DFT results

Q: What does ωB97M-V//ωB97X-D3(BJ) give for gaseous PdOCl (name: chlorooxopalladium)?
A: The contribution of palladium 4d atomic orbitals to the molecular orbital holding the excess electron in the relaxed anion is 51 %, the contribution of oxygen 2p atomic orbitals to the molecular orbital holding the excess electron in the relaxed anion is 20 %, the contribution of palladium 5s atomic orbitals to the molecular orbital holding the excess electron in the relaxed anion is 12 %, the weight of the relaxed anion's excess-electron orbital outside the span of the occupied free-atom shells is 13 % and the rms radius of the added electron's orbital at the anion equilibrium geometry is 1.5 Å.